- hydrogen-terminated silicon (111) with one Si-H bond per top-layer atom, etch step (*Si)SiI3 + HF(g) + H2O(g) → *SiH + H2O(g) + SiI3F(g) (HF breaking the last Si-Si back bond, with H2O as the proton's relay), supercell cross-section 1.15 nm²: rev-vdW-DF2//r2SCAN+rVV10 (remark: r2SCAN+rVV10 missed its lab check on barriers; the saddle covers only part of the step) E_act (adsorbed reactants → TS) 1.92 eV, saddle-point energy relative to the separated-reactant asymptote 1.14 eV, transition-state energy relative to the adsorbed products 2.35 eV
- amorphous SiO2 with 4.1 OH/nm², reaction acetone → C3H6O* (in which the surface's O-Si bond parts), simulation cell cross-section 1.45 nm²: HSE06-D3(BJ)//r2SCAN+rVV10 (remark: r2SCAN+rVV10 missed its lab check on barriers; one patch of a glass that a learned potential made; the slab has a lower form) surface reaction barrier starting from the adsorbed state 2.17 eV, ΔE‡ relative to the separated reactants 0.96 eV